First-principles data

Compound	Space group	System	Functional	Remark	Result
Cs4Re6Se13	C2/c	Mo substituting for Re (site 2 of 3), 1 in 12	AM05	doubtful: it includes the strain energy of another functional's geometry	substitution energy -0.37 eV
BaFeTeO6	P312	(11-20) slab, 10.2 Å film	PBEsol+DMFT	-	largest lasting moment of a d shell in the paramagnet 3.868 μB; largest instantaneous moment of a d shell 3.978 μB